Br7 I1 Pa3 in P3m1, no. 156 was studied in r²SCAN+rVV10 shifted to the HSE06 gap, where its refractive index at 589 nm (across c) equals 1.89 and its refractive index at 589 nm (along c) equals 2.49.